CaLa4Ag5 (P4/mmm, tetragonal) / r2SCAN / energy of formation: -0.26 eV/atom